compound & space group & case & functional & remark & direct multiphonon capture cross-section at 300 K (hole capture at charge 0) [cm²] \\
\hline
monoclinic hafnium(IV) oxide & P2$_1$/c & Cu in an interstitial position neighboring a La dopant on a Hf site, net spin moment: 1 μB for charge +1, 0 μB for charge 0 & DD-r2SCAN + one-dimensional multiphonon theory with HSE06 coupling & one vibration describes it poorly; the host also self-traps holes; from an extrapolated curve; depends on where the coupling is taken; such values missed their lab check badly, and real capture can be far faster & 3.6e-21 \\